Simulation summary

Formula & Case & Method & Remark & Result \\
\hline
β-Si3N4(0001) terminated with 6.0 NH2/nm² and 6.0 NH/nm² & etch step (*N)2(*NH)Si(CF3) + H2O(g) → (*N)2Si(CF3)(OH) + *NH2 (H2O breaking the Si-N back bond (to *NH)), 1.50 nm² cell & r2SCAN+rVV10 & - & length of the new Si-O bond in the product 1.69 Å; length of the new N-H bond in the product 1.01 Å \\
amorphous SiO2 with 4.1 OH per nm² & reaction O-H* + SiMe2(tBu)(NMe2) → O-SiMe2(tBu)* + HNMe2 (SiMe2(tBu)(NMe2) = (tert-butyl)(dimethylamino)dimethylsilane), 1.45 nm² cell & r2SCAN+rVV10 & one patch of a glass that a learned potential made; the slab has a lower form & length of the new Si-O bond in the product 1.65 Å \\
Si0.5Ge0.5(100)-(2×1), with one H on each dimer atom & etch step (*GeH)(*Si)2Si(OH) + H2O(g) → (*Si)2Si(OH)2 + *GeH2 (H2O breaking the Si-Ge dimer bond), at the Si that starts bonded to O at 1.66, Si at 2.35, Si at 2.36 and Ge at 2.47 Å, whose 2.47 Å bond breaks, 1.22 nm² cell & r2SCAN+rVV10 & one random arrangement of the alloy & length of the new Si-O bond in the product 1.64 Å; length of the new Ge-H bond in the product 1.53 Å \\
hydroxylated monoclinic HfO2(-111) with 2.3×10¹⁴ cm⁻² terminal and 2.3×10¹⁴ cm⁻² bridging OH groups & reaction O-SiMe2(NMe2)* + H2O → O-SiMe2(OH)* + HNMe2 (co-reactant's ligand exchange; following O-H* + SiMe2(NMe2)2 → O-SiMe2(NMe2)* + HNMe2; the grafted Si is bonded to one O of the surface), 1.31 nm² cell & r2SCAN+rVV10 & - & length of the new Si-O bond in the product 1.67 Å; length of the new H-O bond in the product 0.97 Å \\
OH-terminated α-Al2O3(0001) with a bridging-OH coverage of 15.3 per nm² & reaction O-H* + SiH4 → O-SiH3* + H2 (first ligand exchange), 1.37 nm² cell & r2SCAN+rVV10 & - & length of the new Si-O bond in the product 1.69 Å \\
H-terminated Si(110) (one H per surface Si atom) & etch step (*Si)(*SiH)2SiH + H2O(g) + H2O(g) → (*Si)(*SiH)SiH(OH) + *SiH2 + H2O(g) (H2O breaking the Si-Si chain bond, with a second H2O as the proton's relay), 1.25 nm² cell & r2SCAN+rVV10 & - & length of the new Si-O bond in the product 1.65 Å; length of the new Si-H bond in the product 1.49 Å \\
amorphous Si2N2O with 1.7 NH2, 3.4 OH and 3.4 NH per nm² & reaction O-H* + Si2H6 → O-SiH3* + SiH4, 1.18 nm² cell & r2SCAN+rVV10 & its edge-sharing tetrahedra may be unusually reactive; one patch of a glass that a learned potential made; the slab has a lower form & length of the new Si-O bond in the product 1.63 Å \\
amorphous Ta2O5 with 4.7×10¹⁴ OH/cm² & reaction O-H* + SiMe2(NMe2)2 → O-SiMe2(NMe2)* + HNMe2 (SiMe2(NMe2)2 = bis(dimethylamino)dimethylsilane), 1.27 nm² cell & r2SCAN+rVV10 & one patch of a glass that a learned potential made; the slab has a lower form & length of the new Si-O bond in the product 1.68 Å \\